Simulation summary

When Ti4ZrN4 (I4/m) is calculated with SevenNet-l3i5 (machine-learned potential), the E_f is -1.62 eV per atom.
We ran r²SCAN+D3(BJ) on Pb₂CdI₆ (P3̄1m) (biaxial ε∥ = -1.5%, (0001) plane) and found that its minimum optical phonon frequency ω_min at the Γ point (imaginary modes negative) is 19.56 cm⁻¹.
We ran GGA-PBEsol on TiVGaAl (Pmmm) and found that its E_f is -0.35 eV per atom.
When ordered In₀.₅Al₀.₅P₀.₅Sb₀.₅ (Cm) is calculated with DFT-LDA, the calculated band gap is 0.67 eV.
We ran GGA-PBEsol on ordered Sn₀.₂₅Si₀.₃₇₅Ge₀.₃₇₅ (Pm) (ε_[001] = +1%, uniaxial) and found that its minimum optical phonon frequency ω_min at the Γ point (imaginary modes negative) is 41.76 cm⁻¹.
We ran r²SCAN on MnAgF₆ (R3̄) (in the unit cell of ReAgF₆) and found that its DOS within ~0.2 eV of EF is 0.448 states/eV per atom, its spin polarization near the Fermi level is -99.93 % and its highest spin moment of any atom is 2.586 μB.
When HfAsN (P4/nmm) is calculated with r²SCAN (remark: without LO-TO splitting), the highest-frequency Γ mode without LO–TO splitting is 689 cm⁻¹.
We ran HSE on Zr₂V₂CN₃ (Pm) and found that its DOS within ~0.2 eV of EF is 0.214 states/eV per atom.
We ran HSE on CoB₂ (P6₃/mmc) (in the unit cell of RuB₂) and found that its calculated band gap is 0.00 eV.
We ran GFN1-xTB (tight binding) on beta-Ga2O3 (C2/m) (-1.2% biaxial strain in the (100) plane) and found that its strain-induced change in total energy is 1.597 meV atom⁻¹ and its average in-plane stress (tensile positive) is -1.893 GPa.
When KAuH2 (Immm) is calculated with GGA-PBEsol, the theoretical density is 5.327 g cm⁻³, the mean distance to the closest neighbouring atom is 2.129 Å, the unit-cell edge length a is 5.238 Å, the b lattice parameter is 5.716 Å, the unit-cell edge length c is 9.914 Å and the average distance from the Au site to its 4 nearest neighbors is 1.876 Å.
We ran PET-OMAD-S (machine-learned potential) on ordered Mg₀.₅Hg₀.₅S (P3m1) (ε_[11̄00] = +0.75%, uniaxial) (remark: without LO-TO splitting) and found that its highest-frequency Γ mode without LO–TO splitting is 346 cm⁻¹.
When Li₂CsCl₃ (Immm) is calculated with HSE, the calculated minimum direct energy gap is 6.655 eV.
We ran PET-OMAD-S (machine-learned potential) on GeSi5 (Imm2) and found that its E_f is 0.00 eV per atom.
We ran PET-OMat-S (machine-learned potential) on Ti₄WCo₃ (P4/mmm) and found that its second-order elastic constant C44 is 59.56 GPa, its Poisson's ratio (Voigt–Reuss–Hill average) is 0.346, its polycrystalline longitudinal elastic wave velocity vl is 5.370 km/s, its polycrystalline transverse sound velocity is 2.605 km/s and its Debye temperature (elastic) is 362.1 K.
We ran MACE-MPA-0 (machine-learned potential) on LuGa₃Al₂P₆ (P3m1) and found that its cell volume per atom is 22.0 Å^3/atom.
When ordered Sn₀.₅Ge₀.₂₅Si₀.₂₅O₂ (Imm2) is calculated with HSE (remark: doubtful: it includes the strain energy of another functional's geometry), the E_f is -1.85 eV per atom.
When YTiCu2 (P4/mmm) (on the lattice of YTiRu2) is calculated with HSE, the calculated band gap is 0.00 eV.
When ordered Sn₂.₅Si₀.₅C (R3m) is calculated with SG4, the E_f is 0.55 eV per atom.
When WTaTiC₃ (P6̄) is calculated with HISS, the cell volume per atom is 10.7 Å^3/atom.
When La₆As₂PSb₃ (C2/m) is calculated with OFR2, the DOS within ~0.4 eV of EF is 0.179 states/eV per atom.
When NaEuS2 (R-3m) is calculated with HSE12s, the net magnetic moment μ is 1.50 μB per atom.
When chalcopyrite ZnSiSb₂ is calculated with r²SCAN (remark: without LO-TO splitting), the highest-frequency Γ mode without LO–TO splitting is 341 cm⁻¹.
When Ba₂BiNbO₆ (R3̄) (biaxial ε∥ = -1%, (0001) plane) is calculated with PET-OMat-S (machine-learned potential), the cell volume per atom is 16.2 Å^3/atom.
We ran PET-OMat-S (machine-learned potential) on ordered MoGe₀.₂₅Sn₀.₇₅ (P4̄3m) (remark: without LO-TO splitting) and found that its highest-frequency Γ mode without LO–TO splitting is 237 cm⁻¹.
When NbPt (Amm2) (ε_[001] = +0.5%, uniaxial) is calculated with PET-MAD-S 1.6 (machine-learned potential), the cell volume per atom is 16.7 Å^3/atom.
We ran r²SCAN on Zr₂AuGa (P4/mmm) and found that its resistivity–mean free path product in the basal plane is 7.784 10⁻¹⁶ Ω m² and its ρλ along the c-axis is 26.09 10⁻¹⁶ Ω m².
We ran r²SCAN+rVV10 on NiIn₂ (Fm3̄m) (+2% (001) biaxial strain, out-of-plane dimension fixed) and found that its DOS within ~0.2 eV of EF is 0.440 states/eV per atom, its mean Fermi speed is 9.841 10⁵ m/s, its strain-induced change in total energy is 10.19 meV atom⁻¹ and its average in-plane stress (tensile positive) is 4.012 GPa.
We ran Stillinger-Weber (force field) on ordered ZnSe₀.₂₅Te₀.₇₅ (Amm2) (remark: without LO-TO splitting) and found that its highest-frequency Γ mode without LO–TO splitting is 304 cm⁻¹.
We ran r²SCAN on K₂SrMg₂S₄ (C2/m) and found that its effective mass of electrons is 0.34 mₑ.
We ran PET-MAD-S 1.6 (machine-learned potential) on ZnCuAl (Ama2) (remark: doubtful: it relaxed to a cell whose proportions differ from the given one's by over 8%) and found that its shear modulus (VRH average) is 39.37 GPa, its isotropic Young's modulus in the Voigt–Reuss–Hill (VRH) scheme is 104.7 GPa, its Poisson's ratio (Voigt–Reuss–Hill average) is 0.329, its polycrystalline longitudinal elastic wave velocity vl is 4.896 km/s, its polycrystalline transverse sound velocity is 2.471 km/s and its Debye temperature (elastic) is 347.4 K.
When SrMg2Ag3 (P6/mmm) is calculated with MACE-MPA-0 (machine-learned potential), the second-order elastic constant C44 is 20.36 GPa, the Poisson's ratio (Voigt–Reuss–Hill average) is 0.285, the polycrystalline longitudinal elastic wave velocity vl is 3.518 km/s, the polycrystalline transverse sound velocity is 1.930 km/s and the Debye temperature (elastic) is 223.3 K.